Calculated properties

A (101) slab of L10 NbIr (thickness t = 6.9 Å) was studied in HISS, where its calculated band gap equals 0.00 eV. Experiment gives bulk NbIr (phase not stated) a band gap of 0 eV (a metal, no gap).
A (100) slab of orthorhombic SrMgAg (space group Pnma, no. 62) (thickness t = 7.7 Å) was studied in HSEsol, where its calculated band gap equals 0.00 eV.
Within r2SCAN+D3(BJ), a (110) slab of tetragonal Ti3CuZn2 (space group P4/mmm, no. 123) (thickness t = 7.8 Å) is found to have a calculated band gap of 0.00 eV.
Within vdW-DF3-opt2, hexagonal YPdZn (space group P-62m, no. 189) is found to have a calculated band gap of 0.00 eV.
A (110) slab of tetragonal Nb3Ni2 (space group I4/mmm, no. 139) (thickness t = 9.0 Å) was studied in HSE06, where its calculated band gap equals 0.00 eV.
A (100) slab of orthorhombic CuInS2 (space group Pnma, no. 62) (thickness t = 12.8 Å) was studied in PBEsol, where its calculated band gap equals 0.72 eV. In experiments on bulk CuInS2 (chalcopyrite, I-42d), the band gap is 1.5 eV (298 K).
Within HISS, the (010) surface of TiWO5 (space group Cm) (9.4 Å film) is found to have a calculated band gap of 3.26 eV.
A (010) slab of orthorhombic CdZn4S3Te2 (space group Imm2, no. 44) (thickness t = 8.1 Å) was studied in HSE06, where its calculated band gap equals 1.83 eV.